Task: estimate the r2SCAN molecular dynamics result for a recoiling Mo atom in MoS2 (2H polytype, bonded to 6 S, 150-atom cell at 0 K, at r2SCAN+rVV10's lattice, kicked along [-1 0.73 0.27 -0.02], 55° from pointing at a bonded neighbour, on a line that passes 0.8 Å from the Mo atom 3.1 Å ahead).
Answer: greatest kinetic energy of any other atom (after a recoil of 6.91 eV) 0.5 eV, greatest kinetic energy of any other atom (after a recoil of 11.9 eV) 1.9 eV, greatest kinetic energy of any other atom (after a recoil of 14.3 eV) 2.3 eV, greatest kinetic energy of any other atom (after a recoil of 17.2 eV) 3.5 eV, greatest kinetic energy of any other atom (after a recoil of 20.6 eV) 5.0 eV and greatest kinetic energy of any other atom (after a recoil of 24.8 eV) 6.7 eV

Task: estimate the r2SCAN molecular dynamics result for a recoiling Ga atom in InGaAs2 (CuAu-ordered zinc blende structure, bonded to 4 As, 144-atom cell at 0 K, kicked about 3° off [100], 51° from pointing at a bonded neighbour, on a line that passes 1.9 Å from the As atom 4.5 Å ahead).
Answer: greatest kinetic energy of any other atom (after a recoil of 17.2 eV) 4.0 eV

Q: What does r2SCAN molecular dynamics give for a recoiling W atom in WS2 (2H polytype, bonded to 6 S, 150-atom cell at 0 K, at r2SCAN+rVV10's lattice, kicked about 3° off the line of one of its bonds, towards that neighbour, 3° from pointing at a bonded neighbour, 130° from the c axis, on a line that passes 0.1 Å from the S atom 2.4 Å ahead)?
A: The greatest kinetic energy of any other atom (after a recoil of 29.7 eV) is 10.3 eV.

Task: estimate the r2SCAN molecular dynamics result for a recoiling F atom in AlF3 (α-AlF3 structure, bonded to 2 Al, 176-atom cell at 0 K, kicked along [0.76 0.24 -1 0.91], 28° from pointing at a bonded neighbour, on a line that passes 0.7 Å from the F atom 5.0 Å ahead).
Answer: greatest kinetic energy of any other atom (after a recoil of 11.9 eV) 3.2 eV, greatest kinetic energy of any other atom (after a recoil of 14.3 eV) 3.9 eV, greatest kinetic energy of any other atom (after a recoil of 17.2 eV) 4.5 eV, greatest kinetic energy of any other atom (after a recoil of 20.6 eV) 5.4 eV, greatest kinetic energy of any other atom (after a recoil of 24.8 eV) 6.4 eV and greatest kinetic energy of any other atom (after a recoil of 29.7 eV) 7.4 eV